Formula; Symmetry; System; Theory; Result
Zr3TiWSi3; P-6c2; Hf substituting for Zr, 1 in 12; r²SCAN; density of electronic states g(E) within roughly 0.4 eV on either side of the Fermi level 0.555 states/eV per atom
intermetallic TiAlCu3; R3m; -; GGA-PBEsol; "density of electronic states g(E) within roughly 0.4 eV on either side of the Fermi level 0.700 states/eV per atom; electron spin polarization in an energy window around EF 7.12 %; maximum spin magnetic moment on a single atom 0.141 μ_B"